First-principles data

Dy2O3 (dysprosium(III) oxide) (space group P-3m1, trigonal), cobalt in an interstitial position (Co_i) by the study of a defect (r²SCAN, against HSE06's band edges) -> defect formation enthalpy at mid-gap E_F under the growth conditions most favourable to the defect 3.01 eV, interstitial E_f at E_F = E_g/2 (elemental chemical potential) 3.01 eV
K6HgS4 (space group P6_3mc, hexagonal), substitutional phosphorus impurity at the sulfur site (P_S) by the study of a defect (r²SCAN+rVV10, against HSE06's band edges) -> defect formation enthalpy at mid-gap E_F under the growth conditions most favourable to the defect 1.65 eV
GaAlAsP (space group R3m), interstitial Cl by the study of a defect (r²SCAN, against HSE06's band edges) -> defect formation enthalpy at mid-gap E_F under the growth conditions most favourable to the defect 4.03 eV, interstitial E_f at E_F = E_g/2 (elemental chemical potential) 2.11 eV
orthorhombic calcium titanium oxide (space group Pnma, orthorhombic), hydrogen in an interstitial position (H_i) by the study of a defect (r²SCAN, against HSE06's band edges) -> defect formation enthalpy at mid-gap E_F under the growth conditions most favourable to the defect 0.21 eV
α-YDS, zinc in an interstitial position (Zn_i) by the study of a defect (r²SCAN, against HSE06's band edges) -> defect formation enthalpy at mid-gap E_F under the growth conditions most favourable to the defect 1.34 eV, interstitial E_f at E_F = E_g/2 (elemental chemical potential) 1.34 eV
ordered Mg0.5Hg0.5SiAs2 (space group I-4, tetragonal), hydrogen in an interstitial position (H_i) by the study of a defect (r²SCAN, against HSE06's band edges) -> defect formation enthalpy at mid-gap E_F under the growth conditions most favourable to the defect 1.39 eV
Lu3ScS6 (space group R3, rhombohedral), substitutional magnesium impurity at the lutetium site (Mg_Lu) by the study of a defect (r²SCAN, against HSE06's band edges) -> defect formation enthalpy at mid-gap E_F under the growth conditions most favourable to the defect 0.09 eV
YAl3N4 (space group Cm), Mg on Al's site by the study of a defect (r²SCAN, against HSE06's band edges) -> defect formation enthalpy at mid-gap E_F under the growth conditions most favourable to the defect 0.12 eV